According to GGA-PBEsol, Ca2SnVO6 [P4/mmm] has a DOS spin polarization near EF of 87.13 %.
According to GGA-PBE, Al2 Ce2 Ge1 Si1 [No. 44] (+1% [001] uniaxial strain) has a DOS spin polarization near EF of 78.75 %, a largest local spin magnetic moment μ_spin of 0.718 μB, a ΔE vs. the undeformed cell of 0.810 meV per atom and an applied uniaxial stress (σ > 0 for tension) of 1.200 GPa.
According to GGA-PBEsol, Ba1 O9 Ru3 Sr2 [No. 123] (+0.5% equibiaxial strain in (100)) has a DOS spin polarization near EF of 0.24 % and an average in-plane stress (σxx + σyy)/2 (tensile > 0) of 1.881 GPa.
At the LDA level, FeCoB [Ima2] (+1.5% biaxial strain in the (001) plane) shows a DOS spin polarization near EF of -31.07 %, a largest local spin magnetic moment μ_spin of 1.773 μB, a ΔE vs. the undeformed cell of 5.333 meV per atom and an average in-plane stress (σxx + σyy)/2 (tensile > 0) of 6.827 GPa.
According to GGA-PBE, CoRuGeSi [P21] (remark: doubtful: the average over energy may be far from the value at the Fermi level itself, and can even change the other way) has a DOS spin polarization near EF of -19.87 %.
According to GGA-PBEsol, Ce1 Li2 Se4 Y1 [No. 12] (remark: doubtful: the average over energy may be far from the value at the Fermi level itself, and can even change the other way) has a DOS spin polarization near EF of 94.24 %.
At the GGA-PBE level, Li1 Mn2 Te4 [No. 227] (moments aligned ferromagnetically) (remark: doubtful: the average over energy may be far from the value at the Fermi level itself, and can even change the other way) shows a DOS spin polarization near EF of 53.22 %.
According to WC, a two-dimensional (2D) nanosheet of Se4 Sn1 V1 (-2% in-plane uniaxial strain perpendicular to the shortest lattice vector) (remark: doubtful) has a DOS spin polarization near EF of 58.88 % and a largest local spin magnetic moment μ_spin of 1.136 μB.